Calculated properties

W (Im-3m), ordered alloy with Pt on 1 of 16 W sites, neutral W15Pt cell of symmetry Pm-3m by PBEsol → mean lattice constant a (of the host's cell) 3.153 Å